Calculated properties

DFT-r2SCAN gives a Zn atom (bonded to 4 O and 1 H; to 4 O without the defect; 1.46 Å from the defect) at an O vacancy holding one H (charge -1; as H on metal; the missing O was bonded to 1 Ga and 2 Zn; nearest metals Zn at 1.5 Å, Zn at 2.1 Å, Ga at 2.7 Å, Ga at 2.9 Å and Ga at 3.4 Å) in a-Ga-Zn-O (cation ratio Ga:Zn = 1:1) (remark: not checked against measurements; a learned potential made the glass; metals trap two of the electrons; without the cell's charged background, about 0.2 eV higher per unit of positive charge; with the core hole its sign may differ) an initial-state Zn 1s binding-energy shift (relative to its element's mean in the defect-free film) of 0.39 eV and an initial-state Zn 1s binding-energy shift (relative to the same atom without the defect) of 0.33 eV.

DFT-r2SCAN predicts that a Zn atom (bonded to 3 O; 3.27 Å from the defect) at interstitial H (charge +1; as a hydroxyl; nearest metals Ga at 2.4 Å, Zn at 2.6 Å, Zn at 2.7 Å, In at 2.7 Å and Ga at 3.0 Å) in a-In–Ga–Zn–O with cation ratio In:Ga:Zn = 2:1:3 (remark: not checked against measurements; a learned potential made the glass; without the cell's charged background, about 0.2 eV higher per unit of positive charge; with the core hole its sign may differ) has an initial-state Zn 1s binding-energy shift (relative to its element's mean in the defect-free film) of 1.08 eV and an initial-state Zn 1s binding-energy shift (relative to the same atom without the defect) of 0.08 eV.